Simulation summary

C2 Nb1 Ta1 (space group No. 12) by r2SCAN => bulk elastic modulus 325 GPa
AgSeO4 (space group C2/c) by r2SCAN => bulk elastic modulus 21 GPa
thiospinel CuTi2S4 (space group Fd-3m) by r2SCAN => bulk elastic modulus 99 GPa
Ag2 Cu1 O4 Ru1 (space group No. 10) by r2SCAN+U => bulk elastic modulus 126 GPa
Al1 As1 S1 Zn1 (space group No. 24) by r2SCAN => bulk elastic modulus 70 GPa
Mg2 O3 V1 (space group No. 164) by r2SCAN+U => bulk elastic modulus 172 GPa
Fe4Co8Ga3Ge (space group Pm-3m) by r2SCAN => bulk elastic modulus 208 GPa
Cs3 H5 Mn1 (space group No. 140) by r2SCAN => bulk elastic modulus 13 GPa
Al1 Fe3 Mn4 (space group No. 71) by r2SCAN => bulk elastic modulus 112 GPa
padmaite (BiPdSe) by r2SCAN => bulk elastic modulus 87 GPa
Ca1 N2 Zn2 (space group No. 164) by r2SCAN => bulk elastic modulus 135 GPa
Pd4 Si1 (space group No. 65) by r2SCAN => bulk elastic modulus 175 GPa; vs measured: Pd4 Si1 (amorphous): bulk modulus 182 GPa (298 K, metallic glass, derived from measured elastic constants)